First-principles data

HSE06+D3 predicts that MoOF3 [Imm2, #44] has an atomic volume of 13.4 Å³ per atom.